Q: What does r²SCAN give for orthorhombic SrYbCuS3 (Cmcm, orthorhombic)?
A: The ρ is 5.42 g/cm3, the E_hull (compound itself excluded from the hull) is -33 meV atom⁻¹ and the E_coh is 4.58 eV per atom.

Task: estimate the r²SCAN result for tetragonal InAlSb2 (I-42d, tetragonal).
Answer: ρ 4.98 g/cm3, E_hull (compound itself excluded from the hull) 1 meV atom⁻¹ and E_coh 3.03 eV per atom

Q: What does LDA give for orthorhombic CaB2C6 (Fmm2, orthorhombic)?
A: The ρ is 2.24 g/cm3 and the Fermi-level density of states is 0.009 per eV per atom.

Q: What does r²SCAN give for cubic NaSbF6 (Fm-3m, cubic)?
A: The ρ is 2.99 g/cm3, the E_hull (compound itself excluded from the hull) is 7 meV atom⁻¹ and the E_coh is 3.84 eV per atom.